1. Cd₃CaF₄Cl₄ (Pm): HSE06+D3(BJ) volume 19 Å³/atom
2. AlCuLa (Imm2): PET-OMat-S (machine-learned potential) volume 22 Å³/atom
3. Ag₂TeI₄ (I4/m), +0.8% biaxial strain in the (100) plane: r²SCAN+D3(BJ)-ATM volume 36 Å³/atom
4. Ir₃P₃I₅Cl (P31m): vdW-DF2 volume 28 Å³/atom
5. Al₂Cu₃Ir (Cmmm): vdW-DF3-opt2 volume 13 Å³/atom
6. HfCuZn2 (F-43m): HSE06 volume 15 Å³/atom
7. Mo₄TaNb₃ (P4/mmm): r²SCAN+SOC volume 17 Å³/atom
8. AlGa₂Tl₂As₅ (R3m): r²SCAN+SOC volume 26 Å³/atom
9. SnPb₃S₂Se₂ (Cmmm): PBEsol volume 27 Å³/atom
10. EuLaPt2Zn2 (P-3m1): r2SCAN volume 22 Å³/atom
11. MoZr₂HfN₄ (I4/mmm): r2SCAN volume 11 Å³/atom
12. MoRbSeO₆ (P312): PET-OMat-S (machine-learned potential) volume 16 Å³/atom